{"compound": "beta-Si3N4", "space_group": "P63/m", "system": "Si on N's site next to interstitial O, charge 0, spin 1/2, on the N site with 3 Si at a mean 1.74 Å, about C1 symmetry, nucleus: Si with 4 N at 1.71 to 1.74 Å, 3.44 Å from the atom with the most spin", "method": "HSE06 hybrid DFT", "remark": "this charge is never the stable one; the isotropic part lacks core polarization", "²⁹Si a_iso [MHz]": -5.55, "²⁹Si anisotropic hyperfine parameter b (with A∥ = a + 2b) [MHz]": -0.40}